Calculations on gaseous Mo(C2H5)I3 with PW6B95-D3(BJ)//ωB97X-D3(BJ) (remark: the singlet is spin-contaminated, so the true gap may be twice this) yield an energy of the singlet relative to the triplet of 30.8 kJ/mol.
With r²SCAN, we obtain for a Ga atom (bonded to 4 O; 3.78 Å from the defect) at an O vacancy holding one H (charge -1; as H on metal; the missing O was bonded to 3 Ga; nearest metals Ga at 1.5 Å, Ga at 1.9 Å, Ga at 2.0 Å, Zn at 2.5 Å and Zn at 3.4 Å) in amorphous Ga-Zn mixed oxide with a molar Ga-to-Zn ratio of 1:2 (remark: such values missed their lab check; a learned potential made the glass; it may ionize in a larger cell; metals trap two of the electrons, and in HSE06 such forms are almost never as stable as charge +1) a quadrupole coupling C_Q of ⁷¹Ga of -18.7 MHz and a field-gradient asymmetry η of 0.88.
With r2SCAN on HSE06 geometries, we obtain for a Rh(Si) center in 4H-SiC (polytype: 4H, charge: -1, electron spin: 1, site: hexagonal Si, symmetry: ~Cs) (remark: the ground state is unsure) a net spin on all the C atoms of 0.81 electrons, a net spin on all the Rh atoms of 0.86 electrons and a net spin on all the Si atoms of 0.34 electrons.
With DD-PBE0 on HSE06 geometries, we obtain for Vac(Ga)-O(P) in 3C-GaP (charge -1, spin 1/2, about C1 symmetry, nucleus: P with 3 Ga at 2.32 to 2.36 Å, 3.44 Å from the atom with the most spin) a net spin on the atom (in its Voronoi cell) of 0.261 electrons.
Calculations on Mo on Bi's site in rhombohedral Bi2Te3 (R-3m) (with the pure elements as reservoirs) with rev-vdW-DF2 with HSE06 band edges (remark: not checked against measurements) yield a formation energy with Fermi level in mid gap of 1.59 eV and a most stable charge with Fermi level in mid gap of 0.00 e.
Calculations on a hydroxyl's O at an O vacancy holding two H (charge +2) in amorphous indium gallium zinc oxide with an atomic ratio of In:Ga:Zn = 3:1:1 with HSE06 ΔSCF on r2SCAN geometries (remark: a learned potential made the glass; some sites include a lasting rearrangement of the glass) yield a scatter (1σ) of the core-level O 1s binding-energy shift (over 8 sites) of 0.47 eV.
With r2SCAN+rVV10//rev-vdW-DF2, we obtain for the reaction TiO(CH3CH(CH3)O)* → Ti(CH3CH(CH3)O)* + O* on N/Ti-terminated TiN(100) (remark: the same calculation in rev-vdW-DF2 missed its lab check) an activation barrier from the adsorbed reactant of 2.83 eV.
Calculations on Ti(Ga)-Ca(Ga) in monoclinic Ga2O3 (charge +1, spin 1/2, on the Ga site with 6 O at a mean 2.00 Å and the Ga site with 6 O at a mean 2.00 Å, about C1 symmetry, nucleus: Ga with 6 O at 1.93 to 2.07 Å, 2.07 Å from the atom with the most spin) with PBEsol on HSE06 geometries (remark: the isotropic part lacks core polarization) yield an isotropic ⁶⁹Ga hyperfine coupling a of -37.2 MHz and an axial ⁶⁹Ga hyperfine coupling b (A∥ = a + 2b) of -0.33 MHz.